DFT results

* amorphous SiO₂ surface with an OH density of 4.1 nm⁻², (cyclopentadienyl)tris(dimethylamido)hafnium adsorbed on a full inhibitor layer of methanesulfonic acid (bound by MeSO3H + OH* → CH3SO3* + H2O; 3.4 per nm²), 1.45 nm² cell: transition-state theory on r2SCAN+rVV10 (remark: not checked against measurements; one patch of a glass that a learned potential made; the slab has a lower form; with estimated vibrations) log10 k_des (k_des in s⁻¹) for desorption of the intact molecule at 150 °C 11.6